r2SCAN+rVV10 run on pyridine adsorbed on a free monolayer of MoS2, coverage 0.72 per nm², intact finished: shortest adsorbate-surface C(ads)···S(surf) contact (non-bonded) = 3.38 angstrom